With r2SCAN, we obtain for neutral antisite Co on the Hf sublattice (CoHf) in HfRh2Co in P4/mmm (32 atoms/cell) a mean outward relaxation of the nearest neighbours around the defect of -0.071 angstrom and a maximum displacement of a host atom from its unrelaxed position of 0.097 angstrom.
With HISS, we obtain for a (001) film of Ir2In5 (about 11 Å thick) a theoretical E_gap of 0.0 eV.
With SevenNet-0 (machine-learned potential), we obtain for a (10-10)-oriented surface of HfPdAs in P-62m (d_slab = 17.2 Å) a surface energy of 1.1 J m⁻².
With r2SCAN, we obtain for RbNaO in P4/nmm a V/N of 18 Å³/atom.